## SrAl2SnO6 [R32, no. 155]
r2SCAN meta-GGA results
V/N: 10.4 Å3/atom

## KSn2AsBr2 [P-6m2, no. 187], +3.6% shear strain between [0001] and [11-20]
rev-vdW-DF2 results
E(ε) − E(0): 2.307 meV atom⁻¹
shear stress component: 0.661 GPa

## Pt2Ge [P63/mmc]
GGA-PBEsol results
N(E) within ~0.2 eV of EF: 0.552 states/eV per atom

## Mg7SeTe6 [R-3m, no. 166], +2.4% biaxial strain in the (0001) plane, other dimensions held
GGA-PBE results
directional harmonic mean hole mass ⟨1/mh*⟩⁻¹: 0.264 m_0
E(ε) − E(0): 10.17 meV atom⁻¹
average in-plane stress (σxx + σyy)/2 (tensile > 0): 2.519 GPa

## SnSi4C5 [R3m], -1% biaxial strain in the (10-10) plane
DFT-LDA results
V/N: 11.1 Å3/atom

## NbSnS4 [P3m1, no. 156]
r2SCAN meta-GGA results
N(E) within ~0.2 eV of EF: 0.366 states/eV per atom

## Ge2Sn3Si3 [R3m, no. 160], at 0.5 GPa
GGA-PBEsol results
volume strain εV: -0.768 %

## Bi5SbTe6 [P3m1]
DFT-LDA results
calculated energy gap: 0.00 eV